Calculated properties

- free-standing rutile (P42/mnm) TiO2(100) slab with 6 cation layers, bare surfaces: r²SCAN+rVV10 (remark: not checked against measurements) surface stress along the cell's 2.95 Å edge (positive if tensile) 1.64 N/m, surface stress perpendicular to the cell's 2.95 Å edge (positive if tensile) -1.53 N/m, magnitude of the shear surface stress along the cell's 2.95 Å edge 0.06 N/m